DFT results

Ti transport along the coincidence interface of Rh(111) with TaN(0001) of WC type, Ta-terminated, matched at 16:13 surface cells, rotated by 13.9°, TaN strained by 1.5% and 1.5% by GGA-PBEsol (remark: the same calculation in r2SCAN missed its lab check; an idealized interface) => Ti_Rh–V_Rh pair migration barrier along [-101] 1.85 eV, Ti_Rh–V_Rh pair migration barrier along [1-21] 1.85 eV
a shorted capacitor of wurtzite Al0.86B0.14N (0001) between Ru(0001) electrodes, 8 cation planes thick, ordered alloy with zigzag chains of the rarer cation, hcp Ru strained to fit the film, single domain, at the interface that the polarization points toward by r2SCAN+rVV10 (remark: not checked against measurements; an interface reacted) => areal number density of film Al to electrode Ru contacts 32.3 per nm², minimum distance between Al in the film and Ru in the electrode 2.62 Å, avg. contact length, film Al to electrode Ru 2.92 Å
gas-phase reaction MoO2I2 + CH3CH(CH3)OH → MoO2(CH3CH(CH3)O)I + HI by ωB97M-V//ωB97X-D3(BJ) => Eckart tunnelling factor κ at 100 °C for the highest TS 1.5, Eckart tunnelling factor κ at 200 °C for the highest TS 1.3, Eckart tunnelling factor κ at 300 °C for the highest TS 1.2, Eckart tunnelling factor κ at 400 °C for the highest TS 1.1
Co adatom on bare ZrN(100) by RPBE (remark: the same calculation in r2SCAN+rVV10 missed its lab check on metal adatoms; the program warned about an electronic state) => ΔE_ads from the free atom (negative = exothermic) -2.467 eV